We ran r2SCAN+rVV10 on C₂H₆TeSBr₄ in P-1, #2 and found that its minimum C–H interatomic distance is 1.09 Å, its minimum C–S interatomic distance is 1.80 Å and its minimum Te–Br interatomic distance is 2.56 Å.
We ran DFT-r2SCAN on Sn₁₅La₄Ca in P4/mmm, #123 and found that its minimum Ca–Sn interatomic distance is 3.34 Å, its nearest-neighbour Sn–Sn distance is 3.34 Å and its minimum La–Sn interatomic distance is 3.38 Å.
We ran DFT-r2SCAN on Mo₃HfCs₂O₁₂ in C2/c, #15 and found that its minimum Mo–O interatomic distance is 1.72 Å, its minimum Hf–O interatomic distance is 2.06 Å and its minimum Cs–O interatomic distance is 3.14 Å.
When Sc₉C₂Bi₃ in P-3m1, #164 is calculated with DFT-r2SCAN, the minimum Sc–C interatomic distance is 2.27 Å and the minimum Sc–Bi interatomic distance is 3.21 Å.
We ran r2SCAN+rVV10 on copper indium selenide (CuInSe₂) in I-42m, #121 and found that its minimum Cu–Se interatomic distance is 2.26 Å and its minimum In–Se interatomic distance is 2.63 Å.
We ran DFT-r2SCAN on ZrTaGa in Ima2 and found that its nearest-neighbour Ga–Ga distance is 2.61 Å, its minimum Ta–Ga interatomic distance is 2.75 Å and its minimum Zr–Ga interatomic distance is 2.78 Å.
We ran DFT-r2SCAN on Y5Ru in C2/m and found that its minimum Y–Ru interatomic distance is 2.86 Å and its nearest-neighbour Y–Y distance is 3.34 Å.
We ran DFT-r2SCAN on RuCr₃ in P4/mmm, #123 and found that its nearest-neighbour Cr–Cr distance is 2.53 Å and its minimum Cr–Ru interatomic distance is 2.60 Å.
When Zn₃AuSr₄ in Pmm2, #25 is calculated with DFT-r2SCAN, the nearest-neighbour Zn–Zn distance is 2.61 Å, the minimum Au–Zn interatomic distance is 2.67 Å, the minimum Sr–Zn interatomic distance is 3.28 Å and the minimum Sr–Au interatomic distance is 3.30 Å.
When CoPO4 in Pna21 is calculated with r2SCAN+U, the minimum P–O interatomic distance is 1.53 Å and the minimum Co–O interatomic distance is 1.83 Å.
When BaSrCu3AmO6 in P4mm is calculated with DFT-r2SCAN, the minimum Cu–O interatomic distance is 1.79 Å, the minimum Am–O interatomic distance is 2.43 Å, the minimum Sr–O interatomic distance is 2.75 Å and the minimum Ba–O interatomic distance is 2.77 Å.
We ran DFT-r2SCAN on InCu₆Ca₁₂ in Im-3, #204 and found that its nearest-neighbour Cu–Cu distance is 2.37 Å, its minimum Ca–Cu interatomic distance is 2.93 Å and its minimum Ca–In interatomic distance is 3.60 Å.
We ran r2SCAN+rVV10 on Na2SrPbBr6 in R3 and found that its minimum Na–Br interatomic distance is 2.89 Å, its minimum Pb–Br interatomic distance is 3.02 Å and its minimum Sr–Br interatomic distance is 3.02 Å.
We ran r2SCAN+rVV10 on C₁₅H₁₇NO in P2₁, #4 and found that its minimum C–H interatomic distance is 1.08 Å, its minimum C–O interatomic distance is 1.21 Å, its nearest-neighbour C–C distance is 1.34 Å and its minimum C–N interatomic distance is 1.38 Å.
We ran DFT-r2SCAN on Nb6SnSb in Pm-3 and found that its nearest-neighbour Nb–Nb distance is 2.61 Å, its minimum Nb–Sb interatomic distance is 2.95 Å and its minimum Nb–Sn interatomic distance is 2.97 Å.
We ran r2SCAN+rVV10 on K₅OBrCl₂ in Immm, #71 and found that its minimum K–O interatomic distance is 2.49 Å, its minimum K–Cl interatomic distance is 3.11 Å and its minimum K–Br interatomic distance is 3.61 Å.